Computed values

C impurity atom in an interstitial site of the asymmetric 33.6° Σ33 (-2 -13 5)/(-3 -3 2) GB in bcc Mo, site ranked 64 of 76 from the most stable by a learned potential, 0.72 solute atoms per nm²; DFT (r2SCAN) (remark: not checked against measurements); solute energy relative to that at its most favourable site in bulk Mo (negative values indicate a segregation tendency) -0.20 eV